1. Zr3Ti2NbNi9 [Cm]: HSE06 (remark: doubtful: it includes the strain energy of another functional's geometry) energy relative to the composition-weighted average of Ti2Nb4Ni9 and Zr4Ti2Ni9 in their Cm forms 8.213 meV/atom